| crystal | symmetry | system | lab value | theory | remark | result |
|---|---|---|---|---|---|---|
| ZrSnCa<sub>2</sub>O<sub>6</sub> | Fm-3m, #225 | - | - | rigid-ion Morse (force field) | without LO-TO splitting | highest Γ-point phonon frequency 990 cm-1 |
| WCs<sub>2</sub>F<sub>4</sub>Cl<sub>2</sub> | P4/mmm, #123 | - | - | DFT (PBEsol) | doubtful: it includes the strain energy of another functional's geometry | enthalpy of formation -1.8 eV atom⁻¹ |
| TaInSe2 | P-6m2 | - | - | DFT (PBE) | - | average DOS within approximately ±0.2 eV of the Fermi level 0.454 states/eV per atom; average band velocity magnitude at E<sub>F</sub> 4.485 10⁵ m/s |
| GaPSe<sub>4</sub> | I-4, #82 | under biaxial strain of -2.4% in the (001) plane | - | RPBE | - | m<sub>e</sub>* 1.17 m_e |
| PdFe | R-3m, #166 | - | - | MACE-MPA-0 (machine-learned potential) | - | lowest zone-centre optic mode frequency (negative when imaginary) 102.0 cm-1 |
| MgSn3O4 | Cm | +2.4% uniaxial strain along [001] | - | r2SCAN+rVV10 | - | E<sub>strained</sub> − E<sub>unstrained</sub> 1.401 meV per atom; uniaxial stress σ (positive in tension) 1.075 GPa |
| In2GaAlSe6 | Cm | - | - | DFT (PBEsol) | - | hole effective mass m<sub>h</sub>* harmonically averaged over directions 0.689 m_e |
| Sn<sub>2</sub>K<sub>2</sub>Se<sub>5</sub> | C2/c, #15 | - | - | DFT (r2SCAN) | - | V/N 31 A^3/atom |
| Pt | Fm-3m, #225 | - | plasma energy 5.15 eV (fcc, optical) | r2SCAN+rVV10 | - | average DOS within approximately ±0.2 eV of the Fermi level 1.750 states/eV per atom; average band velocity magnitude at E<sub>F</sub> 4.425 10⁵ m/s; direction-averaged Drude plasma frequency 8.896 eV; ρ × λ (directional average) 3.566 10⁻¹⁶ Ω m² |
| Sr<sub>2</sub>Rb<sub>5</sub>As<sub>3</sub> | I4/mmm, #139 | at the lattice parameters of K<sub>5</sub>Sr<sub>2</sub>As<sub>3</sub> | - | DFT (LDA) | doubtful: the gap is so narrow that the bands may be crossed or inverted | theoretical band-gap energy 0.0 eV |
| SnSSe | - | freestanding sheet | - | HSEsol | doubtful | ionization potential 6.9 eV |
| Cu | Fm-3m, #225 | under biaxial strain of +1.6% in the (001) plane | - | DFT (r2SCAN) | - | average DOS within approximately ±0.2 eV of the Fermi level 0.292 states/eV per atom; average band velocity magnitude at E<sub>F</sub> 11.37 10⁵ m/s |
| SnSi<sub>11</sub> | Cm, #8 | - | - | DFT (r2SCAN) | doubtful: it includes the strain energy of another functional's geometry | enthalpy of formation 0.0 eV atom⁻¹ |
| 21R-SiC | R3m, #160 | +6.75% [11-20]/[1-100] shear strain | unstrained SiC (4H, P63mc): hole mass 1 m_e (300 K) | DFT (PBEsol) | - | hole effective mass m<sub>h</sub>* harmonically averaged over directions 0.623 m_e; E<sub>strained</sub> − E<sub>unstrained</sub> 27.89 meV per atom; shear stress 12.77 GPa |
| Ti<sub>2</sub>SiGeO<sub>8</sub> | Immm, #71 | under biaxial strain of +1.5% in the (001) plane | - | PET-MAD-S 1.6 (machine-learned potential) | - | E<sub>strained</sub> − E<sub>unstrained</sub> 9.297 meV per atom; half-trace of the in-plane stress tensor (compression negative) 10.08 GPa |
| Cs3CrO3 | P213 | - | - | PBE+U | - | net magnetic moment μ 0.4 μ_B/atom |
| Zn<sub>2</sub>MgO<sub>3</sub> | P-3m1, #164 | under biaxial strain of +3% in the (0001) plane | - | DFT (PBEsol) | - | strain along the (0001) plane normal -2.116 % |
| Ba2H3NO6 | P-62m | - | - | hybrid DFT (HSE06) | - | theoretical smallest direct gap 4.552 eV |
| Al<sub>2</sub>GaInSe<sub>6</sub> | R3, #146 | - | - | GW (G0W0 from PBE) | doubtful: the step to a band edge, which was taken from another method's bands, may not hold here | theoretical smallest direct gap 1.028 eV |
| Ca3PBi | P-6m2 | - | - | HSE06@PBE | - | theoretical smallest direct gap 0.625 eV |
| Bi<sub>2</sub>Na<sub>3</sub> | C2/c, #15 | uniaxially strained by -2.4% along [100] | - | DFT (LDA) | doubtful | average DOS within approximately ±0.2 eV of the Fermi level 0.275 states/eV per atom |
| Fe<sub>2</sub>Rb<sub>4</sub>Cs<sub>2</sub>O<sub>5</sub> | C2/m, #12 | - | - | PBE+U | - | enthalpy of formation -1.5 eV atom⁻¹ |
| W<sub>3</sub>Ti | P2/m, #10 | uniaxially strained by -1.5% along [001] | - | DFT (PBE) | - | V/N 16 A^3/atom |
| Zn<sub>2</sub>CdO<sub>3</sub> | P3m1, #156 | - | - | DFT (PBEsol) | - | V/N 13 A^3/atom |